Compound; System; Theory; Shortest bond length from Co to the ligand's ring N [Å]; Longest bond length from Co to the ligand's ring N [Å]; min. Co–water bond length [angstrom]; max. cobalt–water bond length r(Co–O_w) [angstrom]
[Co(C₃H₄N₂)₂(H₂O)₄]³⁺ complex in water; "octahedral, singlet, ligand bound by 2 ring N, protonated at ring N ×2; ligand, in any protonation state: pyrazole"; B3LYP-D4/C-PCM with no outer waters; 1.904; 1.909; 1.918; 1.950